First-principles data

Formula & Case & Method & Remark & Static dielectric constant in the c-plane, strain-clamped & Static dielectric constant parallel to c at constant strain, ε_∥^S \\
\hline
wurtzite AlN with Mg on 8.33% of the cation sites and Hf on 8.33% of the cation sites & (0001) film at -1% biaxial strain, one quasi-random Al40Mg4Hf4N48 cell & r2SCAN+rVV10 & not checked against measurements & 8.19 & 10.46 \\
Fe-doped wurtzite GaN with Fe on 25% of cation sites & cell and ions relaxed to zero stress, single Ga36Fe12N48 SQS cell & r2SCAN+rVV10 & not checked against measurements; the gap is narrow, which makes responses unsure; an electronic state is unsure & 10.96 & 12.34 \\
Y-doped wurtzite GaN with Y on 33.3% of cation sites & (0001) film, equibiaxial strain +1%, one SQS realization, cell contents Ga32Y16N48 & DFT-LDA & not checked against measurements & 12.07 & 16.19 \\
AlN in the wurtzite structure with 25% Mg and 25% Hf cation substitution and with doped and dopant-free cation planes alternating along c & Al24Mg12Hf12N48 cell at its equilibrium lattice parameters & DFT-LDA & - & 10.10 & 12.50 \\